GGA-PBE gives the (0001) surface of Mg2Pt3O8 (R-3m) (14.5 Å film) an electron affinity (EA) of 5.5 eV. GGA-PBE gives Al₄PAs₃ (Cm) (remark: without LO-TO splitting) a maximum zone-center phonon frequency (no LO-TO splitting) of 402 cm-1. PBE+D4 predicts that a 2D form of GaBiCS (R3m) (1L) (remark: doubtful) has an ionization potential of 6.2 eV. PET-OMAD-S (machine-learned potential) gives the neutral Si vacancy (VSi) (next to 5 Si, 2 Ta and 3 W) in WTaSi₄ (C2/m) (vs. pure elements, 36 atoms/cell) a formation enthalpy of 2.5 eV. PET-OMat-S (machine-learned potential) predicts that a Bi-on-Sn substitution (BiSn) in SnTiS₂Te₂ (P3m1) (1 of 4 replaced) (remark: doubtful: it includes the strain energy of another functional's geometry) has a substitution energy E_sub of 0.4 eV. DFT-LDA gives a (112̄0) slab of BiNi₂Y₂Sb (R3m) (4.5-Å-thick slab) a theoretical min. direct gap of 0.476 eV. GGA-PBE gives a (010) slab of hafnium silicate (Cmmm) (9.8-Å-thick slab) an ionization potential of 6.8 eV. GGA-PBE gives the (010) surface of InAlGa2P4 (Cm) (7.9 Å film) a surface energy per unit area of 0.6 J/m2. PBE+U predicts that TaVP2O10 (Cm) has a V/N of 13 Å³ per atom. WC gives VTiPb₂O₆ (P4/mmm) (remark: doubtful: it includes the strain energy of another functional's geometry) a heat of formation of -2.2 eV atom⁻¹. DFT-LDA predicts that Pd3PtSiGe3 (Imm2) has a mean density of states in a window of roughly ±0.4 eV centred on EF of 0.239 states/eV per atom. GGA-PBE predicts that a N-on-C substitution (N_{C}) (site 4 of 5) in VTa₂Hf₂C₅ (R3m) (x_N = 6.67%) has a mean density of states in a window of roughly ±0.4 eV centred on EF of 0.303 states/eV per atom. GGA-PBE gives the (010) surface of Na2SeO4 (Fddd) (12.9 Å film) an ionization potential of 7.0 eV. HSE06+D3(BJ) predicts that a neutral As-on-Al antisite (AsAl) (next to 1 As and 3 Bi) in Al₂AsBi (P3m1) (supercell of 36 atoms) has a largest local magnetic moment (spin contribution) of 0.002 μB. PET-MAD-S 1.6 (machine-learned potential) predicts that Bi₂Na₂S₃Te (Cm) has a bulk modulus B0 of 35 GPa. GGA-PBE gives L12 NiFe₃ a mean density of states in a window of roughly ±0.2 eV centred on EF of 1.213 states/eV per atom, a spin polarization near EF of -59.38 % and a largest local magnetic moment (spin contribution) of 2.552 μB. GGA-PBE predicts that NiCoFe₂ (Cmcm) has a unit-cell parameter a of 5.388 Å, a lattice constant b of 8.342 Å, a unit-cell parameter c of 4.117 Å, a ρ of 8.232 g cm⁻³, an average distance from each atom to its closest neighbor of 2.429 Å and a shortest interatomic distance of 2.422 Å. HSE predicts that a neutral Te vacancy in a sheet of WSeTe (36-atom cell) (remark: doubtful) has an ionization potential of 5.7 eV. GGA-PBEsol gives FeHfSi (Pnma) a mean density of states in a window of roughly ±0.4 eV centred on EF of 0.538 states/eV per atom. PBE+D3(BJ) predicts that neutral interstitial Li (Liᵢ) in Al₂TeSe (R3m) (vs. pure elements, 28 atoms/cell) has a formation enthalpy of -0.3 eV. r²SCAN+D3(BJ) gives a 2D form of Sb₄Se₃S₃ (Pmn2₁) (number of layers: 2) an ionization potential of 5.3 eV. B3LYP gives SnGeTi₂O₈ (P3) (remark: doubtful: it includes the strain energy of another functional's geometry) a mixing energy relative to GeTiO₄ and SnTiO₄ in the P312 structure of 1.327 meV per atom. DFT-LDA gives Cl substituting for S (site 2 of 3) in SnSSe (P3m1) (1 in 12) (remark: doubtful: it includes the strain energy of another functional's geometry) a substitution energy E_sub of -0.6 eV. HSE06@PBE predicts that a neutral S-on-Se antisite (SSe) (next to 3 Cd and 1 Zn) in Zn₅CdS₃Se₃ (P3m1) (supercell of 36 atoms) has a theoretical maximum bandgap in the neighbourhood of the Fermi energy of 1.989 eV and a theoretical energy gap between occupied and unoccupied states of 1.989 eV. EAM (force field) gives a (101̄1) slab of AlAu₄ (R3̄m) (7.7-Å-thick slab) a surface energy per unit area of 1.1 J/m2. GGA-PBE gives the neutral Sn vacancy (VSn) in a sheet of SnZrTe₄ (supercell of 36 atoms) a thickness d from the bottommost to the topmost atom of 4.285 Å, an average outward breathing displacement of the defect's nearest neighbours of -0.076 Å and a largest displacement magnitude among host-lattice atoms of 1.119 Å. r²SCAN+rVV10 predicts that a (112̄0) slab of AlBN₂ (P3m1) (8.6-Å-thick slab) has an ionization potential of 5.4 eV. r²SCAN predicts that NbSi₃C₄ (R3m) has a mean density of states in a window of roughly ±0.2 eV centred on EF of 0.347 states/eV per atom. GGA-PBE predicts that Bi₃SbSn₄O₁₄ (R3̄m) (remark: doubtful: the cell and its end members may not have kept one structure) has a mixing energy relative to Bi₂Sn₂O₇ and Sb₂Sn₂O₇ in the Fd3̄m structure of -1.099 meV per atom. PBE+D3(BJ) gives a Cl-on-S substitution (ClS) (site 3 of 3) in W₂S₃Te (R3m) (x_Cl = 16.7%) a unit-cell parameter a of 3.228 Å, a unit-cell parameter c of 38.25 Å, a ⟨dNN⟩ (dopant site, 3-fold coordination) of 2.579 Å and a relative change in volume per atom of 1.129 %. r²SCAN predicts that a (101̄0) slab of breithauptite (nickel antimonide) (P6₃/mmc) (10.2-Å-thick slab) has a work function φ of 4.6 eV. r²SCAN predicts that a (001) slab of rock-salt silver chloride (14.0-Å-thick slab) (remark: doubtful: it includes the strain energy of another functional's geometry) has a surface energy per unit area of 0.2 J/m2.